Relaxed structures from a DFT study of F on O's site next to Sr on La's site in LaAlO3 (R-3c)

They can include metastable forms and reference structures, such as a clean host or a free molecule. Learned potentials proposed many of the starting structures, and made any amorphous part.

A periodic cell (Al32FLa31O95Sr, charge +1, net moment 1 μB), relaxed in HSE06:
160
Lattice="0 0 -13.0697 0 -12.3752 4.3566 -10.7172 6.1876 4.3566" pbc="T T T"
Al -0.001 -0.003 -13.058
O -1.313 -0.685 -11.876
O -1.382 -2.474 -9.871
O -4.049 2.173 -9.875
La -0.066 0.014 -9.798
O -2.651 -0.115 -9.64
Al -0.016 -3.061 -8.753
O -0.029 -10.716 -7.79
O -2.681 -6.066 -7.796
O -5.377 -1.436 -7.789
O -0.058 -1.426 -7.794
O -8.066 3.197 -7.824
O -1.318 -8.371 -7.558
La -0.025 -6.237 -7.644
O -3.932 -3.708 -7.579
La -2.68 -1.531 -7.608
O -6.672 0.918 -7.56
La -5.344 3.078 -7.624
O -4 -8.399 -7.522
O -6.645 -3.789 -7.521
O -1.214 -3.804 -7.495
O -9.35 0.863 -7.528
O -3.989 0.86 -7.525
Al -8.036 4.551 -6.6
Al -2.668 -4.656 -6.526
Al -5.362 -0.004 -6.539
O -4.058 -5.505 -5.558
O -6.734 -0.864 -5.55
O -6.725 3.739 -5.551
O -1.367 -10.148 -5.545
La -2.691 -7.732 -5.455
O -6.735 -5.564 -5.503
O -1.386 -5.589 -5.509
La -5.351 -3.095 -5.456
O -9.41 -0.922 -5.513
O -4.057 -0.924 -5.511
O -1.382 -0.852 -5.546
La -8.023 1.515 -5.465
O -9.387 3.777 -5.534
La -0.006 -3.036 -5.397
O -5.357 -7.856 -5.265
O -8.018 -3.207 -5.298
O -2.645 -3.211 -5.286
O -10.696 1.437 -5.291
O -5.355 1.433 -5.289
Al -2.685 -10.823 -4.358
Al -5.367 -6.186 -4.352
Al -0.009 -6.182 -4.364
Al -8.04 -1.551 -4.363
Al -2.684 -1.54 -4.354
Al -5.386 3.11 -4.369
O -2.705 -9.163 -3.437
O -5.368 -4.521 -3.44
O -0.037 -4.515 -3.442
O -8.063 0.1 -3.424
O -2.707 0.121 -3.436
La -0.02 -9.277 -3.256
La -8.038 -4.626 -3.303
La -2.678 -4.645 -3.266
La -5.349 -0.014 -3.275
O -1.315 -11.446 -3.201
O -1.306 -6.875 -3.165
O -3.992 -6.813 -3.202
O -9.349 -2.248 -3.175
O -6.673 -2.188 -3.206
O -3.99 -2.226 -3.165
O -1.305 -2.162 -3.2
O -9.367 2.428 -3.214
O -6.74 2.397 -3.206
O -9.343 -6.805 -3.14
O -6.692 -6.84 -3.125
Al -2.679 -7.738 -2.182
Al -10.715 -3.109 -2.18
Al -5.365 -3.105 -2.18
Al -0.002 -3.095 -2.173
Al -8.018 1.525 -2.153
Al -2.696 1.54 -2.177
O -1.376 -8.651 -1.16
O -4.048 -8.606 -1.191
O -9.39 -4.061 -1.169
O -6.747 -4.013 -1.203
O -4.051 -4.015 -1.159
O -1.371 -3.959 -1.19
O -6.731 0.625 -1.157
O -1.373 0.624 -1.158
O -9.433 0.712 -1.229
O -4.052 0.657 -1.196
La -2.681 -10.822 -1.092
La -5.296 -6.19 -1.087
La -0.001 -6.19 -1.098
La -8.041 -1.529 -1.117
La -2.684 -1.539 -1.096
O -9.433 5.296 -1.114
F -8.024 -6.306 -0.924
O -2.68 -6.303 -0.93
O -10.677 -1.671 -0.932
O -5.367 -1.679 -0.921
O -8.026 2.976 -0.926
Al -0.005 -9.277 -0.009
Al -2.68 -4.639 -0.003
Al -5.36 0 0
Al -8.042 -4.543 0.054
O -5.347 -7.619 0.926
O -0.014 -7.622 0.92
O -2.696 -2.978 0.921
O -8.053 -2.931 0.91
O -5.367 1.677 0.907
La 0 -12.365 1.089
La -2.691 -7.748 1.096
O -6.683 -5.26 1.133
La -5.348 -3.092 1.101
La -0.018 -3.119 1.078
O -9.34 -0.596 1.136
La -2.69 1.545 1.084
La -8.034 1.553 1.102
O -1.331 -9.958 1.184
O -4.041 -9.926 1.168
Sr -8.025 -7.699 1.158
O -9.348 -5.297 1.165
O -3.996 -5.315 1.183
O -1.316 -5.275 1.15
O -6.662 -0.661 1.201
O -3.989 -0.626 1.151
O -9.351 3.957 1.193
Al -10.709 -6.184 2.17
Al -5.372 -6.189 2.171
Al 0 -6.192 2.172
Al -8.038 -1.532 2.176
Al -2.687 -1.548 2.172
Al -5.363 3.092 2.177
O -9.416 -2.407 3.148
O -4.038 -7.097 3.195
O -1.364 -7.063 3.165
O -6.699 -7.027 3.22
La -2.697 -4.652 3.248
O -6.738 -2.474 3.2
O -4.055 -2.402 3.155
O -9.414 2.158 3.189
O -6.727 2.21 3.156
La -5.374 -9.251 3.26
La -0.011 -9.286 3.254
La -8.043 -4.651 3.273
La -5.362 0.002 3.259
O -2.68 -9.401 3.428
O -10.705 -4.745 3.421
O -5.33 -4.745 3.418
O -8.026 -0.124 3.434
O -10.687 4.519 3.449
Al -8.04 -7.727 4.35
Al -5.352 -3.09 4.348
Al -8.041 1.534 4.343
Al -2.686 -7.736 4.352
O -8.06 -6.073 5.301
La -5.367 -6.193 5.436
La -8.038 -1.561 5.443
O -6.68 -8.364 5.523
O -9.348 -3.727 5.505
Al -8.035 -4.643 6.534
O -9.405 -5.508 7.539
La -8.039 -7.725 7.587

A periodic cell (Al32FLa31O95Sr), relaxed in HSE06:
160
Lattice="0 0 -13.0697 0 -12.3752 4.3566 -10.7172 6.1876 4.3566" pbc="T T T"
O -1.342 -0.643 -11.893
O -1.335 -2.442 -9.9
O -4.015 2.198 -9.894
La -0.064 -0.003 -9.795
O -0.008 -4.755 -9.643
O -2.667 -0.12 -9.632
Al -2.68 -7.731 -8.711
O -0.009 -10.7 -7.802
O -2.679 -6.061 -7.8
O -5.369 -1.423 -7.797
O -0.039 -1.426 -7.792
O -8.037 3.213 -7.84
La -8.038 -1.555 -7.614
La -2.676 -1.557 -7.61
La -5.345 3.076 -7.617
O -4.025 -8.366 -7.528
O -1.345 -8.38 -7.526
O -6.703 -3.744 -7.541
O -4.028 -3.741 -7.53
O -1.354 -3.74 -7.544
O -9.381 0.911 -7.534
O -6.703 0.906 -7.529
O -4.021 0.899 -7.543
Al -8.038 4.558 -6.603
Al -2.68 -4.643 -6.536
Al -5.362 0.002 -6.536
O -9.371 3.756 -5.554
O -6.7 3.761 -5.558
O -1.335 -10.184 -5.532
La -2.68 -7.723 -5.457
O -6.699 -5.535 -5.526
O -4.015 -5.549 -5.532
O -1.335 -5.55 -5.544
La -5.353 -3.085 -5.453
O -9.374 -0.892 -5.532
O -6.696 -0.896 -5.527
O -4.022 -0.9 -5.537
O -1.347 -0.894 -5.532
La -8.038 1.555 -5.425
O -5.38 -7.86 -5.256
O -8.039 -3.207 -5.284
O -2.678 -3.217 -5.271
O -5.354 1.433 -5.287
Al -2.682 -10.824 -4.357
Al -8.038 -1.544 -4.357
Al -2.68 -1.543 -4.354
Al -10.707 3.102 -4.355
Al -10.713 -6.185 -4.349
Al -5.364 -6.185 -4.349
O -0.015 -4.507 -3.453
O -2.679 -9.156 -3.442
O -5.349 -4.513 -3.446
O -8.038 0.105 -3.427
O -2.679 0.126 -3.443
La -8.039 -4.62 -3.295
La -2.673 -4.64 -3.269
La -10.716 0.01 -3.266
La -5.362 0.01 -3.266
O -1.341 -11.471 -3.18
La -0.015 -9.283 -3.25
O -4.024 -6.835 -3.175
O -1.345 -6.831 -3.182
O -9.379 -2.201 -3.18
O -6.705 -2.206 -3.175
O -4.022 -2.188 -3.174
O -1.341 -2.183 -3.167
O -9.407 2.392 -3.185
O -6.676 2.396 -3.19
Sr -8.038 4.599 -3.211
O -9.365 -6.807 -3.128
O -6.719 -6.803 -3.133
Al -2.678 -7.734 -2.181
Al -10.713 -3.1 -2.177
Al -5.364 -3.1 -2.177
Al -2.68 1.545 -2.18
Al -8.038 1.557 -2.186
O -4.018 -8.634 -1.182
O -1.34 -8.625 -1.178
O -9.359 -4.044 -1.191
O -6.712 -4.049 -1.186
O -4.018 -3.992 -1.18
O -1.338 -3.994 -1.176
O -9.37 0.643 -1.168
O -6.701 0.647 -1.172
O -4.018 0.633 -1.183
O -1.339 0.643 -1.18
La -2.68 -10.824 -1.092
La -5.296 -6.19 -1.081
La -8.038 -1.505 -1.112
La -2.68 -1.536 -1.101
La -10.704 3.113 -1.112
O -9.401 5.317 -1.133
O -0.007 -10.939 -0.929
F -8.039 -6.315 -0.909
O -2.694 -6.307 -0.919
O -10.699 -1.683 -0.907
O -5.379 -1.683 -0.907
O -8.039 2.976 -0.923
Al -5.37 -9.273 0.002
Al -2.678 -4.637 0
Al -10.716 0.004 0.002
Al -5.361 0.004 0.002
Al -8.038 -4.545 0.055
O -5.319 -7.614 0.921
O -2.679 -2.969 0.915
O -8.038 -2.927 0.906
O -5.343 1.68 0.903
La -2.684 -7.745 1.103
La -5.344 -3.095 1.107
La -0.015 -3.111 1.096
La -8.038 1.548 1.087
La -2.686 1.548 1.087
La -10.716 6.183 1.08
O -4.012 -9.932 1.174
O -1.338 -9.924 1.178
O -9.377 -5.269 1.151
O -6.706 -5.273 1.156
O -4.025 -5.279 1.172
O -1.346 -5.293 1.175
O -9.384 -0.629 1.195
O -6.699 -0.625 1.19
O -4.021 -0.648 1.18
O -9.376 3.991 1.181
Al -10.706 -6.191 2.172
Al -5.371 -6.191 2.172
Al -8.038 -1.536 2.185
Al -2.682 -1.547 2.176
Al -10.716 3.093 2.177
Al -5.361 3.093 2.176
La -5.373 -9.262 3.244
O -6.669 -7.063 3.228
O -4.006 -7.077 3.177
O -1.331 -7.092 3.181
O -9.373 -2.454 3.175
O -6.697 -2.449 3.171
O -4.014 -2.442 3.183
O -9.378 2.177 3.164
O -6.692 2.172 3.169
La -0.007 -9.273 3.26
La -8.038 -4.661 3.268
La -2.68 -4.637 3.265
La -10.715 0.006 3.263
La -5.362 0.006 3.262
O -2.683 -9.404 3.442
O -5.355 -4.752 3.428
O -8.039 -0.133 3.456
O -10.699 4.515 3.457
Al -8.039 -7.729 4.345
Al -8.038 1.538 4.35
Al -10.714 -3.092 4.355
Al -5.363 -3.092 4.355
O -8.038 -6.07 5.294
O -10.706 -1.423 5.273
La -5.361 -6.192 5.437
O -6.707 -8.389 5.542
O -9.381 -3.748 5.534
Al -8.038 -4.639 6.533
Al -10.715 0.002 6.533
O -9.372 -5.539 7.548
La -8.038 -7.722 7.581

A periodic cell (Al32FLa31O95Sr, charge +1, net moment 1 μB), relaxed in DD-r2SCAN (22.6% exact exchange):
160
Lattice="0 0 -13.0462 0 -12.3347 4.3487 -10.6821 6.1673 4.3487" pbc="T T T"
O -1.293 -0.728 -11.864
Al -5.339 3.082 -10.864
O -1.382 -2.447 -9.823
La -5.338 -0.002 -9.781
La -0.055 0.008 -9.765
O -4.037 2.184 -9.824
O -2.627 -0.087 -9.653
Al -2.673 -7.714 -8.693
Al -5.329 -3.083 -8.697
Al -0.026 -3.05 -8.729
Al -10.678 6.162 -8.675
O -8.045 3.154 -7.752
O -0.033 -10.712 -7.726
O -2.677 -6.079 -7.731
O -5.363 -1.461 -7.724
O -0.063 -1.455 -7.729
O -1.298 -8.367 -7.561
La -0.024 -6.227 -7.623
O -3.911 -3.72 -7.581
La -2.669 -1.528 -7.587
O -6.637 0.893 -7.561
La -5.32 3.073 -7.601
O -3.97 -8.418 -7.517
O -6.611 -3.82 -7.518
O -1.194 -3.837 -7.49
O -9.303 0.814 -7.525
O -3.964 0.816 -7.521
Al -8.003 4.535 -6.569
Al -8.002 -4.63 -6.517
Al -2.65 -4.639 -6.508
Al -10.675 -0.005 -6.52
Al -5.338 -0.005 -6.518
O -1.362 -10.075 -5.505
O -1.388 -5.551 -5.46
O -6.714 -5.527 -5.462
O -4.046 -5.445 -5.52
O -9.381 -0.901 -5.47
O -4.045 -0.9 -5.467
O -6.714 -0.821 -5.512
O -1.377 -0.809 -5.505
La -7.986 1.506 -5.453
O -9.353 3.8 -5.478
O -6.7 3.752 -5.507
La -2.677 -7.711 -5.431
La -5.327 -3.089 -5.435
La -0.005 -3.03 -5.374
O -5.322 -7.802 -5.285
O -7.975 -3.171 -5.318
O -2.623 -3.171 -5.309
O -10.639 1.461 -5.31
O -5.322 1.457 -5.311
Al -0.003 -6.161 -4.351
Al -2.67 -10.79 -4.34
Al -5.342 -6.166 -4.335
Al -8.007 -1.545 -4.347
Al -2.669 -1.536 -4.336
Al -5.364 3.097 -4.346
O -2.699 -9.163 -3.381
O -5.355 -4.535 -3.385
O -0.036 -4.531 -3.386
O -8.043 0.078 -3.372
O -2.702 0.088 -3.377
La -8.005 -4.607 -3.295
La -2.665 -4.628 -3.255
La -5.326 -0.01 -3.262
O -1.297 -11.431 -3.209
La -0.014 -9.248 -3.244
O -1.283 -6.897 -3.168
O -3.964 -6.812 -3.211
O -9.304 -2.281 -3.18
O -3.962 -2.262 -3.169
O -6.638 -2.198 -3.214
O -1.286 -2.178 -3.209
O -9.319 2.411 -3.217
O -6.699 2.352 -3.205
O -6.658 -6.857 -3.13
O -9.299 -6.806 -3.142
Al -2.663 -7.714 -2.168
Al -10.673 -3.102 -2.167
Al -5.341 -3.096 -2.167
Al -2.68 1.534 -2.165
Al -7.969 1.518 -2.135
O -4.036 -8.537 -1.161
O -6.73 -3.96 -1.176
O -1.369 -3.904 -1.159
O -4.045 0.701 -1.165
O -9.415 0.765 -1.221
La -2.668 -10.791 -1.076
O -1.374 -8.606 -1.123
La -5.274 -6.177 -1.071
O -9.36 -4.029 -1.136
O -4.042 -3.985 -1.123
La -8.008 -1.535 -1.1
La -2.671 -1.538 -1.082
O -6.714 0.632 -1.117
O -1.371 0.64 -1.121
O -9.399 5.292 -1.086
F -7.982 -6.26 -0.951
O -2.652 -6.255 -0.96
O -10.626 -1.636 -0.965
O -5.33 -1.648 -0.95
O -7.978 2.989 -0.95
Al -2.665 -4.625 0.006
Al -5.336 -0.003 0.011
Al -8.01 -4.536 0.064
O -5.33 -7.625 0.976
O -0.02 -7.628 0.969
O -8.032 -2.957 0.961
O -2.694 -2.999 0.97
O -5.358 1.639 0.959
O -4.003 -9.914 1.146
La -2.674 -7.723 1.099
O -9.305 -5.326 1.148
O -6.645 -5.269 1.11
O -1.294 -5.276 1.134
La -5.323 -3.081 1.105
La -0.011 -3.104 1.082
O -9.288 -0.612 1.107
O -3.959 -0.644 1.133
La -2.674 1.542 1.089
La -8 1.551 1.109
O -1.306 -9.973 1.172
Sr -7.982 -7.668 1.158
O -3.965 -5.343 1.172
O -6.621 -0.71 1.191
O -9.305 3.902 1.182
Al -10.667 -6.167 2.174
Al -5.347 -6.171 2.176
Al -8.005 -1.529 2.179
Al -2.673 -1.544 2.177
Al -10.677 3.082 2.19
O -4.028 -7.055 3.226
O -6.682 -6.964 3.237
O -1.363 -6.997 3.188
O -9.39 -2.352 3.169
O -6.72 -2.447 3.231
O -4.047 -2.352 3.177
O -9.386 2.172 3.22
O -6.709 2.249 3.181
La -0.004 -9.261 3.258
La -5.348 -9.227 3.262
La -8.009 -4.642 3.278
La -2.682 -4.643 3.255
La -10.677 -0.006 3.264
O -2.652 -9.343 3.39
O -10.648 -4.702 3.382
O -5.299 -4.702 3.377
O -7.982 -0.093 3.392
O -10.634 4.533 3.413
Al -8.005 -7.705 4.35
Al -10.68 -3.081 4.349
Al -8.009 1.529 4.345
O -8.04 -6.083 5.339
La -10.676 -6.156 5.443
La -5.34 -6.171 5.434
La -8.006 -1.554 5.436
O -6.642 -8.354 5.5
O -9.301 -3.735 5.479
La -8.005 -7.705 7.589
O -9.376 -5.449 7.554

A periodic cell (Al32FLa31O95Sr), relaxed in DD-r2SCAN (22.6% exact exchange):
160
Lattice="0 0 -13.0462 0 -12.3347 4.3487 -10.6821 6.1673 4.3487" pbc="T T T"
O -1.326 -0.677 -11.881
O -1.337 -2.416 -9.854
La -2.669 -4.627 -9.781
La -0.056 -0.01 -9.769
O -4.007 2.21 -9.848
O 0 -4.715 -9.658
O -2.656 -0.098 -9.647
Al -2.669 -7.708 -8.692
Al -2.67 1.542 -8.694
O -0.011 -10.692 -7.751
O -8.012 3.175 -7.783
O -2.67 -6.07 -7.747
O -5.35 -1.446 -7.744
O -0.039 -1.449 -7.74
La -2.665 -1.552 -7.597
La -8.01 -1.548 -7.602
La -5.325 3.067 -7.603
O -4.002 -8.375 -7.525
O -1.331 -8.377 -7.534
O -6.671 -3.767 -7.538
O -4.004 -3.754 -7.539
O -1.338 -3.764 -7.541
O -9.34 0.871 -7.532
O -6.671 0.878 -7.538
O -3.999 0.862 -7.539
Al -8.01 4.542 -6.583
Al -2.668 -4.63 -6.522
Al -10.677 0 -6.521
Al -5.343 0 -6.521
O -1.335 -10.122 -5.505
O -6.682 -5.498 -5.49
O -4.006 -5.501 -5.505
O -1.336 -5.513 -5.506
O -9.349 -0.87 -5.495
O -6.68 -0.863 -5.501
O -4.013 -0.877 -5.499
O -1.347 -0.861 -5.504
O -9.346 3.779 -5.526
O -6.682 3.772 -5.521
La -2.669 -7.704 -5.441
La -5.333 -3.081 -5.438
La -8.01 1.546 -5.409
La -2.668 1.54 -5.432
O -5.357 -7.812 -5.277
O -8.008 -3.176 -5.305
O -2.665 -3.184 -5.294
O -5.335 1.452 -5.309
Al -10.676 -6.167 -4.337
Al -5.343 -6.167 -4.338
Al -8.01 -1.541 -4.347
Al -2.668 -1.541 -4.343
Al -10.668 3.09 -4.342
Al -5.351 3.09 -4.343
O -2.67 -9.154 -3.397
O -5.33 -4.525 -3.403
O -0.013 -4.522 -3.407
O -8.011 0.08 -3.385
O -2.67 0.097 -3.398
La -8.009 -4.603 -3.293
La -2.663 -4.625 -3.263
La -10.679 0.009 -3.26
La -5.341 0.008 -3.26
O -1.328 -11.458 -3.194
La -0.013 -9.253 -3.244
O -4.002 -6.838 -3.19
O -1.331 -6.844 -3.187
O -9.338 -2.228 -3.185
O -6.672 -2.222 -3.191
O -3.998 -2.216 -3.179
O -1.327 -2.201 -3.183
O -9.364 2.365 -3.199
O -6.647 2.36 -3.193
Sr -8.009 4.588 -3.211
O -9.323 -6.806 -3.144
O -6.688 -6.812 -3.138
Al -2.667 -7.712 -2.173
Al -10.676 -3.094 -2.171
Al -5.343 -3.094 -2.171
Al -2.669 1.537 -2.173
Al -8.01 1.551 -2.178
Al -10.668 6.16 -2.178
O -4.009 -8.577 -1.163
O -9.332 -4.014 -1.165
O -6.696 -4.008 -1.171
O -1.339 -3.951 -1.157
O -9.345 0.668 -1.151
O -4.01 0.661 -1.164
O -1.34 0.66 -1.151
O -1.339 -8.579 -1.15
La -5.281 -6.177 -1.072
O -4.011 -3.961 -1.15
La -8.01 -1.509 -1.102
La -2.669 -1.537 -1.092
O -6.683 0.662 -1.145
La -10.666 3.097 -1.104
O -9.372 5.315 -1.11
O 0.001 -10.883 -0.96
F -8.009 -6.272 -0.94
O -2.679 -6.265 -0.949
O -10.66 -1.657 -0.937
O -5.357 -1.657 -0.937
O -8.008 2.984 -0.946
Al -2.667 -4.625 0.004
Al -10.678 0 0.004
Al -5.341 0 0.004
Al -8.01 -4.539 0.058
O -8.011 -2.95 0.943
O -5.328 1.645 0.942
O -5.301 -7.617 0.957
O -2.67 -2.987 0.952
La -2.672 -7.719 1.101
O -9.338 -5.289 1.135
O -6.674 -5.284 1.129
La -5.325 -3.086 1.104
La -0.012 -3.1 1.094
La -8.01 1.542 1.087
La -2.674 1.542 1.086
La -10.679 6.163 1.081
O -3.991 -9.924 1.151
O -1.324 -9.928 1.165
O -4.001 -5.297 1.16
O -1.33 -5.299 1.152
O -9.343 -0.654 1.17
O -6.667 -0.661 1.176
O -3.998 -0.67 1.156
O -9.336 3.945 1.169
Al -5.352 -6.175 2.171
Al -8.01 -1.534 2.184
Al -2.67 -1.545 2.176
Al -10.678 3.08 2.176
Al -5.341 3.08 2.176
La -5.354 -9.238 3.245
O -6.655 -7.013 3.234
O -3.999 -7.036 3.199
O -1.333 -7.037 3.193
O -9.349 -2.414 3.187
O -6.68 -2.422 3.193
O -4.007 -2.405 3.193
O -9.353 2.191 3.188
O -6.676 2.198 3.181
La -0.005 -9.248 3.26
La -8.01 -4.652 3.267
La -10.678 0 3.262
La -5.342 0.001 3.263
O -2.669 -9.351 3.404
O -5.335 -4.715 3.388
O -8.008 -0.109 3.416
O -10.659 4.523 3.42
Al -8.01 -7.708 4.339
Al -10.677 -3.085 4.35
Al -5.343 -3.085 4.35
Al -8.01 1.531 4.345
O -8.012 -6.077 5.32
O -10.673 -1.446 5.302
La -5.341 -6.172 5.429
O -6.674 -8.383 5.512
O -9.34 -3.76 5.503
Al -8.01 -4.627 6.523
La -8.01 -7.704 7.576
O -9.347 -5.491 7.55

A periodic cell (Al32FLa31O95Sr), relaxed in r2SCAN:
160
Lattice="0 0 -13.1111 0 -12.3986 4.3704 -10.7375 6.1993 4.3704" pbc="T T T"
O -1.336 -0.668 -11.935
O -1.341 -2.436 -9.911
O -4.025 2.214 -9.906
La -2.682 -4.651 -9.83
La -0.057 -0.009 -9.82
O -0.002 -4.749 -9.693
O -2.67 -0.107 -9.682
Al -2.683 -7.748 -8.735
Al -2.684 1.55 -8.737
O -0.008 -10.739 -7.802
O -2.682 -6.092 -7.799
O -5.377 -1.445 -7.796
O -0.036 -1.447 -7.792
O -8.051 3.2 -7.837
O -4.025 -8.406 -7.557
O -1.34 -8.413 -7.563
O -6.708 -3.774 -7.569
O -4.028 -3.766 -7.568
O -1.348 -3.771 -7.573
La -8.051 -1.558 -7.638
La -2.678 -1.561 -7.634
O -9.391 0.887 -7.563
O -6.708 0.89 -7.567
O -4.021 0.878 -7.571
La -5.352 3.082 -7.64
Al -2.682 -4.654 -6.554
Al -10.732 0 -6.554
Al -5.37 0 -6.554
Al -8.051 4.564 -6.618
O -9.391 3.785 -5.559
O -6.716 3.783 -5.556
O -1.34 -10.186 -5.538
La -2.682 -7.743 -5.469
O -6.714 -5.534 -5.525
O -4.025 -5.542 -5.538
O -1.34 -5.549 -5.542
La -5.361 -3.096 -5.466
O -9.395 -0.882 -5.53
O -6.712 -0.88 -5.534
O -4.032 -0.889 -5.534
O -1.351 -0.878 -5.538
La -2.682 1.549 -5.46
La -8.051 1.554 -5.437
O -5.387 -7.862 -5.291
O -8.051 -3.201 -5.319
O -2.681 -3.21 -5.307
O -5.363 1.45 -5.323
Al -10.731 -6.199 -4.359
Al -5.371 -6.199 -4.359
Al -8.051 -1.549 -4.368
Al -2.682 -1.549 -4.365
Al -10.723 3.106 -4.365
Al -5.379 3.106 -4.365
O -2.682 -9.193 -3.427
O -5.357 -4.539 -3.432
O -0.012 -4.536 -3.437
O -8.051 0.089 -3.414
O -2.683 0.107 -3.428
La -0.013 -9.302 -3.259
La -8.051 -4.629 -3.306
La -2.677 -4.65 -3.278
La -10.734 0.008 -3.275
La -5.369 0.008 -3.275
O -1.337 -11.51 -3.203
O -4.025 -6.865 -3.198
O -1.34 -6.868 -3.197
O -9.374 -6.835 -3.152
O -9.389 -2.228 -3.195
O -6.709 -2.226 -3.199
O -4.021 -2.216 -3.189
O -1.336 -2.205 -3.19
O -9.415 2.385 -3.207
O -6.684 2.383 -3.204
Sr -8.051 4.611 -3.225
O -6.725 -6.837 -3.148
Al -2.681 -7.752 -2.184
Al -10.731 -3.109 -2.181
Al -5.371 -3.109 -2.181
Al -2.683 1.545 -2.184
Al -8.051 1.559 -2.189
O -4.028 -8.633 -1.174
O -1.344 -8.631 -1.163
O -9.379 -4.042 -1.177
O -6.728 -4.039 -1.181
O -4.03 -3.989 -1.164
O -1.344 -3.983 -1.168
O -9.391 0.661 -1.161
O -6.716 0.659 -1.158
O -4.029 0.653 -1.175
O -1.344 0.655 -1.165
La -5.308 -6.208 -1.079
La -8.051 -1.515 -1.109
La -2.682 -1.544 -1.098
La -10.721 3.113 -1.11
O -9.419 5.335 -1.123
O -0.001 -10.948 -0.952
F -8.051 -6.314 -0.931
O -2.695 -6.306 -0.941
O -10.716 -1.674 -0.929
O -5.386 -1.674 -0.929
O -8.051 2.992 -0.941
Al -2.681 -4.649 0.003
Al -10.734 0 0.005
Al -5.369 0 0.005
Al -8.051 -4.56 0.059
O -5.329 -7.647 0.948
O -8.051 -2.954 0.935
O -2.683 -2.993 0.943
O -5.353 1.664 0.933
La -2.687 -7.76 1.107
O -9.387 -5.306 1.147
O -6.712 -5.304 1.144
La -5.352 -3.102 1.111
La -0.012 -3.117 1.101
La -8.051 1.55 1.093
La -2.688 1.55 1.092
La -10.734 6.194 1.086
O -4.013 -9.968 1.165
O -1.333 -9.968 1.176
O -4.024 -5.313 1.171
O -1.34 -5.319 1.166
O -6.704 -0.651 1.188
O -4.021 -0.666 1.17
O -9.394 -0.649 1.185
O -9.387 3.976 1.18
Al -10.723 -6.206 2.182
Al -5.379 -6.206 2.182
Al -2.684 -1.553 2.186
Al -8.051 -1.542 2.195
Al -10.734 3.096 2.187
Al -5.369 3.096 2.187
O -6.687 -7.061 3.245
O -4.017 -7.08 3.206
O -1.337 -7.086 3.203
O -9.394 -2.439 3.197
O -6.712 -2.442 3.201
O -4.025 -2.429 3.204
O -9.399 2.194 3.194
O -6.708 2.196 3.191
La -5.381 -9.285 3.261
La -0.004 -9.295 3.275
La -8.051 -4.674 3.283
La -10.733 0.001 3.278
La -5.369 0.001 3.278
O -2.684 -9.409 3.434
O -5.364 -4.749 3.418
O -8.051 -0.119 3.446
O -10.716 4.537 3.449
Al -8.051 -7.747 4.361
Al -10.732 -3.101 4.372
Al -5.37 -3.101 4.372
Al -8.051 1.538 4.367
O -8.051 -6.1 5.334
O -10.726 -1.445 5.315
O -6.712 -8.42 5.547
La -5.369 -6.205 5.456
O -9.391 -3.772 5.538
Al -8.051 -4.651 6.556
La -8.051 -7.743 7.612
O -9.393 -5.532 7.582
